At the r2SCAN + SOC level, thiospinel Ni2CoS4 in Fd-3m shows a μ_orb of Ni (spins ∥ a) of 0.037 Bohr magnetons and a μ_orb of Co (spins ∥ a) of 0.075 Bohr magnetons.
At the DFT (r2SCAN) level, La2Pd2Au in P4/mbm shows an orbital-resolved DOS at EF for La 5d (eV⁻¹ per La atom) of 1.14, an orbital-resolved DOS at EF for La 4f (eV⁻¹ per La atom) of 0.11, an orbital-resolved DOS at EF for Pd 4d (eV⁻¹ per Pd atom) of 0.12 and an orbital-resolved DOS at EF for Au 5d (eV⁻¹ per Au atom) of 0.10.
According to r2SCAN+U+rVV10, BaCu2MnBr8 in C2/m has a μ_Cu of -0.45 Bohr magnetons and a μ_Mn of 4.39 Bohr magnetons.
According to r2SCAN+rVV10, C7H5BrO2 in P21/c has an energy above hull (E_hull) of 276 meV per atom, a cohesive energy Ec of 5.08 eV/atom and a density of 2.13 g/cm³.